GeSi2O6 in C2, +2.4% uniaxial strain along [100]; HSE06; calculated minimum direct band gap: 6.632 eV
SbBN2 in P-3m1; HSE06; calculated minimum direct band gap: 2.965 eV
Mg2Zn3O5 in R3m; PBEsol; calculated minimum direct band gap: 1.240 eV [experimental value: Zn0.6Mg0.4O (alloy, wurtzite, P63mc): optical gap = 4.35 eV (film, 298 K, approximate, excitonic absorption edge, barrier layers, optical transmittance)]
SrCa3Hg2Sn2 in P-4m2, +3% uniaxial strain along [001]; GLLB-SC; calculated minimum direct band gap: 0.579 eV
K4OI2 in I4/mmm; HSE06@PBE; calculated minimum direct band gap: 2.717 eV
Al3Ga2P5 in R3m; PBEsol; calculated minimum direct band gap: 1.937 eV
CdZnTe2 in P-4m2, +0.8% uniaxial strain along [001]; HSE06@PBE; calculated minimum direct band gap: 1.432 eV
PbSe, isolated sheet, +1.2% biaxial strain in its plane; HSEsol; calculated minimum direct band gap: 1.838 eV
InGaSeTe, isolated sheet; HSE06; calculated minimum direct band gap: 2.598 eV
Pb2SnHfO6 in R3m; TPSS; calculated minimum direct band gap: 3.014 eV
HgBr in I4/mmm, +2.25% shear strain between [110] and [001]; HSE06@PBE; calculated minimum direct band gap: 3.347 eV
InGa2B2As5 in I-4m2; PBE+D3(BJ); calculated minimum direct band gap: 0.203 eV